Simulation summary

| Compound | Case | Theory | Remark | Iridium 4f7/2 electron binding energy below the Fermi level after calibration against a single experimental peak [eV] | Binding energy offset of the iridium 4f7/2 photoemission peak from the substrate's own peak [eV] |
|---|---|---|---|---|---|
| bare (111)-oriented iridium surface | surface Ir atom (bonded to 9 Ir, and to O of the adsorbate; 0.1 Å above the adsorbate-free surface's top heavy atom; one of 2 alike) beside the adsorbed product of the step H2O → OH* + H* (H2O dissociates at a bond to H), coverage 0.98 per nm² | RPBE ΔSCF on r2SCAN+rVV10 geometries | the product may have lower forms | 60.59 | -0.21 |